When ordered HfGe<sub>0.25</sub>Sn<sub>0.75</sub> [P-43m, No. 215] is calculated with r²SCAN, the density is 7.193 g/cm³, the mean distance to the nearest neighbour is 2.705 Å, the lattice constant a is 6.413 Å and the mean distance from the Hf site to its 4 nearest neighbours is 2.780 Å.

When CdMnP [P4/nmm, No. 129] is calculated with MACE-MPA-0 (machine-learned potential) (remark: doubtful: it relaxed to a cell whose proportions differ from the given one's by over 8%), the volume is 15.6 Å³/atom.